Crystal  Case  Theory  Remark  Result
amorphous In-Ga-Zn oxide (In:Ga:Zn = 2:1:3)  In atom (neighbours O at 2.03, 2.05, 2.07 and 2.12 Å; nearest metal In at 3.11 Å; 2.44 Å from the defect) at an O vacancy (charge +2; the missing O was bonded to 2 In and 1 Zn; nearest metals Zn at 2.1 Å, In at 2.4 Å, In at 2.8 Å, Zn at 3.1 Å and Zn at 3.1 Å)  LAK on r²SCAN geometries  such values missed their lab check, which had only other elements; a learned potential made the glass; includes a lasting rearrangement of the glass  C_Q (e²qQ/h) of ¹¹⁵In -281 MHz; quadrupolar asymmetry parameter η_Q 0.39
amorphous In-Ga-O with In:Ga = 1:2  In atom (bonded to 5 O; 3.59 Å from the defect) at an O vacancy (charge 0; the missing O was bonded to 3 In and 1 Ga; nearest metals Ga at 1.8 Å, In at 2.0 Å, In at 2.0 Å, In at 2.8 Å and In at 3.6 Å)  LAK on r²SCAN geometries  such values missed their lab check, which had only other elements; a learned potential made the glass  C_Q (e²qQ/h) of ¹¹⁵In 187 MHz
amorphous In-Ga-Zn-O (In:Ga:Zn = 4:1:1)  In atom (with a share of the trapped electrons; neighbours O at 2.01, 2.16 and 2.19 Å; nearest metal In at 2.74 Å; 4.03 Å from the defect) at interstitial H (charge -1; as a hydroxyl; nearest metals In at 2.6 Å, In at 2.7 Å, In at 2.7 Å, In at 3.0 Å and In at 3.1 Å)  r2SCAN  such values missed their lab check, which had only other elements; a learned potential made the glass; it may ionize in a larger cell; metals trap two of the electrons, and in HSE06 such forms are almost never as stable as charge +1  C_Q (e²qQ/h) of ¹¹⁵In -436 MHz; quadrupolar asymmetry parameter η_Q 0.33
amorphous In-Ga-O with In:Ga = 2:1  In atom (bonded to 5 O; 2.92 Å from the defect) at interstitial H (charge -1; as H on metal; nearest metals Ga at 1.6 Å, In at 2.3 Å, In at 2.9 Å, In at 3.5 Å and In at 3.6 Å)  r2SCAN  such values missed their lab check, which had only other elements; a learned potential made the glass; usually not the lowest form at this charge; includes a lasting rearrangement of the glass  C_Q (e²qQ/h) of ¹¹⁵In -212 MHz; quadrupolar asymmetry parameter η_Q 0.78
amorphous In-Zn-O with In:Zn = 2:1  In atom (bonded to 6 O at 2.07 to 2.44 Å), defect-free, melt-quenched sample 3  r²SCAN with semicore states  such values missed their lab check, which had only other elements; a learned potential made the glass  C_Q (e²qQ/h) of ¹¹⁵In -189 MHz
amorphous In-Zn-O with In:Zn = 1:2  In atom (bonded to 5 O; 3.16 Å from the defect) at interstitial H (charge +1; as a hydroxyl; nearest metals Zn at 2.4 Å, Zn at 2.5 Å, In at 2.7 Å, In at 2.7 Å and Zn at 3.0 Å)  HSE06 on r²SCAN geometries  such values missed their lab check, which had only other elements; a learned potential made the glass  C_Q (e²qQ/h) of ¹¹⁵In -138 MHz
amorphous In-Zn-O with In:Zn = 1:3  In atom (bonded to 4 O at 2.04 to 2.08 Å), defect-free, melt-quenched sample 5  LAK on r²SCAN geometries  such values missed their lab check, which had only other elements; a learned potential made the glass  C_Q (e²qQ/h) of ¹¹⁵In -199 MHz
amorphous In-Ga-Zn oxide (In:Ga:Zn = 3:2:1)  In atom (bonded to 5 O; to 6 O without the defect; 2.83 Å from the defect) at an O vacancy holding two H (charge +2; as one H on metal and a hydroxyl; the missing O was bonded to 2 In, 1 Ga and 1 Zn; nearest metals Zn at 1.8 Å, Ga at 1.9 Å, In at 2.8 Å, In at 2.8 Å and In at 3.2 Å)  r2SCAN  such values missed their lab check, which had only other elements; a learned potential made the glass  C_Q (e²qQ/h) of ¹¹⁵In 296 MHz; quadrupolar asymmetry parameter η_Q 0.34
non-crystalline InGaZnO4 formed by cooling at 3 kelvin per picosecond  In atom (bonded to 6 O; 3.42 Å from the defect) at an O vacancy with one H 2.2 Å away (charge -1; as H on metal; the missing O was bonded to 2 Ga and 1 Zn; the metals nearest to the vacant site are Ga at 1.6 Å, Ga at 1.6 Å, Zn at 2.1 Å, Ga at 3.2 Å and Zn at 3.4 Å)  r2SCAN  such values missed their lab check, which had only other elements; a learned potential made the glass; metals trap two of the electrons, and in HSE06 such forms are almost never as stable as charge +1  C_Q (e²qQ/h) of ¹¹⁵In -107 MHz; quadrupolar asymmetry parameter η_Q 0.72
amorphous In-Zn-O with In:Zn = 5:1  In atom (bonded to 6 O; 3.99 Å from the defect) at an O vacancy (charge +2; the missing O was bonded to 3 In and 1 Zn; nearest metals Zn at 2.1 Å, In at 2.4 Å, In at 2.5 Å, In at 2.6 Å and In at 3.1 Å)  r2SCAN  such values missed their lab check, which had only other elements; a learned potential made the glass  C_Q (e²qQ/h) of ¹¹⁵In 233 MHz; quadrupolar asymmetry parameter η_Q 0.79
amorphous In-Ga-Zn-O (In:Ga:Zn = 3:1:2)  In atom (bonded to 6 O; to 5 O without the defect; 3.61 Å from the defect) at an O vacancy (charge +2; the missing O was bonded to 1 In, 1 Ga and 1 Zn; nearest metals Zn at 1.8 Å, Ga at 2.0 Å, In at 2.6 Å, In at 3.3 Å and In at 3.4 Å)  r2SCAN  such values missed their lab check, which had only other elements; a learned potential made the glass; the structure isn't a minimum in HSE06  C_Q (e²qQ/h) of ¹¹⁵In -250 MHz; quadrupolar asymmetry parameter η_Q 0.13
amorphous In-Ga-Zn-O (In:Ga:Zn = 4:2:3)  In atom (with a share of the trapped electrons; neighbours O at 2.08, 2.10, 2.11 and 2.20 Å; nearest metal In at 2.86 Å; 2.07 Å from the defect) at an O vacancy (charge 0; the missing O was bonded to 2 In and 1 Zn; nearest metals In at 1.8 Å, Zn at 2.0 Å, In at 2.1 Å, In at 3.5 Å and Ga at 3.5 Å)  r2SCAN  such values missed their lab check, which had only other elements; a learned potential made the glass  C_Q (e²qQ/h) of ¹¹⁵In 132 MHz; quadrupolar asymmetry parameter η_Q 0.40
In2O3 with an amorphous structure  In atom (bonded to 5 O; to 6 O without the defect; 2.64 Å from the defect) at an O vacancy (charge +2; the missing O was bonded to 3 In; nearest metals In at 2.2 Å, In at 2.4 Å, In at 2.6 Å, In at 3.0 Å and In at 3.4 Å)  r2SCAN  such values missed their lab check, which had only other elements; a learned potential made the glass; the sign means little, as η is near 1  C_Q (e²qQ/h) of ¹¹⁵In -141 MHz; quadrupolar asymmetry parameter η_Q 0.93
amorphous In-Ga-Zn-O (In:Ga:Zn = 1:2:1)  In atom (bonded to 5 O; to 6 O without the defect; 2.11 Å from the defect) at an O vacancy (charge 0; the missing O was bonded to 2 In, 1 Ga and 1 Zn; nearest metals Zn at 1.7 Å, In at 2.1 Å, In at 2.1 Å, Ga at 2.5 Å and In at 3.3 Å)  r2SCAN  such values missed their lab check, which had only other elements; a learned potential made the glass  C_Q (e²qQ/h) of ¹¹⁵In 202 MHz; quadrupolar asymmetry parameter η_Q 0.77
amorphous In-Ga-Zn-O (In:Ga:Zn = 3:1:1)  In atom (bonded to 5 O; 3.48 Å from the defect) at an O vacancy holding one H (charge +1; as H on metal; the missing O was bonded to 1 In and 2 Ga; nearest metals Ga at 1.9 Å, Ga at 2.2 Å, In at 2.8 Å, In at 3.4 Å and In at 3.5 Å)  r2SCAN  such values missed their lab check, which had only other elements; a learned potential made the glass  C_Q (e²qQ/h) of ¹¹⁵In 169 MHz; quadrupolar asymmetry parameter η_Q 0.63
amorphous In-Ga-Zn-O (In:Ga:Zn = 2:1:2)  In atom (bonded to 6 O; 3.98 Å from the defect) at an O vacancy (charge +2; the missing O was bonded to 2 In, 1 Ga and 1 Zn; nearest metals Ga at 1.6 Å, Zn at 2.1 Å, In at 2.6 Å, In at 2.8 Å and Zn at 3.4 Å)  r2SCAN  such values missed their lab check, which had only other elements; a learned potential made the glass  C_Q (e²qQ/h) of ¹¹⁵In -189 MHz; quadrupolar asymmetry parameter η_Q 0.10
amorphous In-Ga-O with In:Ga = 1:1  In atom (bonded to 5 O; 2.95 Å from the defect) at interstitial H (charge +1; as a hydroxyl; nearest metals Ga at 2.4 Å, In at 2.6 Å, In at 2.6 Å, In at 2.7 Å and In at 2.9 Å)  LAK on r²SCAN geometries  such values missed their lab check, which had only other elements; a learned potential made the glass  C_Q (e²qQ/h) of ¹¹⁵In 283 MHz
amorphous In-Ga-Zn oxide (In:Ga:Zn = 10:1:1)  In atom (bonded to 5 O; 3.63 Å from the defect) at an O vacancy holding one H (charge -1; as H on metal; the missing O was bonded to 4 In; nearest metals In at 2.0 Å, In at 2.0 Å, In at 2.5 Å, In at 2.5 Å and Zn at 3.4 Å)  HSE06 on r²SCAN geometries  such values missed their lab check, which had only other elements; a learned potential made the glass; it may ionize in a larger cell; metals trap two of the electrons, and in HSE06 such forms are almost never as stable as charge +1  C_Q (e²qQ/h) of ¹¹⁵In 111 MHz
amorphous In-Ga-O with In:Ga = 1:5  In atom (bonded to 5 O at 2.04 to 2.19 Å), defect-free, melt-quenched sample 5  LAK on r²SCAN geometries  such values missed their lab check, which had only other elements; a learned potential made the glass  C_Q (e²qQ/h) of ¹¹⁵In -169 MHz
amorphous In-Ga-Zn-O (In:Ga:Zn = 2:1:1)  In atom (bonded to 6 O; 3.44 Å from the defect) at an O vacancy with one H 3.7 Å away (charge -1; as H on metal; the missing O was bonded to 1 In, 1 Ga and 1 Zn; the metals nearest to the vacant site are In at 2.2 Å, In at 2.6 Å, Ga at 3.3 Å, Zn at 3.6 Å and Ga at 3.8 Å)  r2SCAN  such values missed their lab check, which had only other elements; a learned potential made the glass; it may ionize in a larger cell; metals trap two of the electrons, and in HSE06 such forms are almost never as stable as charge +1; includes a lasting rearrangement of the glass  C_Q (e²qQ/h) of ¹¹⁵In -137 MHz; quadrupolar asymmetry parameter η_Q 0.46
amorphous In-Ga-O with In:Ga = 3:1  In atom (bonded to 5 O at 2.11 to 2.19 Å), defect-free, melt-quenched sample 6  LAK on r²SCAN geometries  such values missed their lab check, which had only other elements; a learned potential made the glass  C_Q (e²qQ/h) of ¹¹⁵In 255 MHz
amorphous In-Zn-O with In:Zn = 1:1  In atom (bonded to 6 O at 2.14 to 2.29 Å), defect-free, melt-quenched sample 6  r²SCAN with semicore states  such values missed their lab check, which had only other elements; a learned potential made the glass  C_Q (e²qQ/h) of ¹¹⁵In -79 MHz
amorphous In-Ga-Zn-O (In:Ga:Zn = 1:4:1)  In atom (with a share of the trapped electrons; neighbours O at 2.07, 2.19, 2.24 and 2.32 Å; nearest metal Ga at 2.61 Å; 3.93 Å from the defect) at interstitial H (charge -1; as a hydroxyl; nearest metals Ga at 2.3 Å, Ga at 2.4 Å, Ga at 2.6 Å, Ga at 2.7 Å and Ga at 2.8 Å)  LAK on r²SCAN geometries  such values missed their lab check, which had only other elements; a learned potential made the glass; metals trap two of the electrons, and in HSE06 such forms are almost never as stable as charge +1; includes a lasting rearrangement of the glass  C_Q (e²qQ/h) of ¹¹⁵In 225 MHz; quadrupolar asymmetry parameter η_Q 0.88
amorphous In-Ga-Zn oxide (In:Ga:Zn = 1:1:2)  In atom (with a share of the trapped electrons; neighbours O at 2.12, 2.18 and 2.50 Å; nearest metal Zn at 2.68 Å; 3.03 Å from the defect) at an O vacancy holding one H (charge -1; as H on metal; the missing O was bonded to 2 In and 2 Zn; nearest metals Zn at 1.9 Å, In at 2.1 Å, Zn at 2.7 Å, In at 3.0 Å and Ga at 3.2 Å)  HSE06 on r²SCAN geometries  such values missed their lab check, which had only other elements; a learned potential made the glass; metals trap two of the electrons, and in HSE06 such forms are almost never as stable as charge +1  C_Q (e²qQ/h) of ¹¹⁵In 428 MHz; quadrupolar asymmetry parameter η_Q 0.82
amorphous In-Ga-Zn-O (In:Ga:Zn = 2:3:1)  In atom (bonded to 5 O; to 6 O without the defect; 2.48 Å from the defect) at an O vacancy (charge 0; the missing O was bonded to 2 In and 2 Ga; nearest metals Ga at 1.6 Å, In at 1.8 Å, In at 2.5 Å, Ga at 2.8 Å and Zn at 2.9 Å)  HSE06 on r²SCAN geometries  such values missed their lab check, which had only other elements; a learned potential made the glass  C_Q (e²qQ/h) of ¹¹⁵In 274 MHz